First-principles data

AlN, diffusion of interstitial C, wurtzite, q = -2 by DFT-HSE06 (remark: In r2SCAN a form with the displaced host atom further from the guest, or the host further rearranged, lies up to 0.1 eV below the lowest compact form; this method missed its lab check) => three-dimensional diffusion barrier 1.89 eV
SiC, P migration by the interstitial mechanism, 3C, charge +1, unpaired electrons: 2 by DFT-r2SCAN (remark: If the spin changes on the way, to 0 unpaired electrons, the barrier in HSE06 could be as low as 2.20 eV; this method missed its lab check) => three-dimensional diffusion barrier 2.35 eV
Si2N2O, Ni migration by the interstitial mechanism, orthorhombic, charge 0 by DFT-r2SCAN (remark: this method missed its lab check) => activation energy for migration along [0 0 1] 0.66 eV
GaSb, Br migration by the interstitial mechanism, zinc-blende, charge +1 by DFT-r2SCAN (remark: The final single points moved r2SCAN's barrier by -0.14 eV, so it depends on the k-points, or on which electronic state a run finds; not checked against measurements) => three-dimensional diffusion barrier 1.20 eV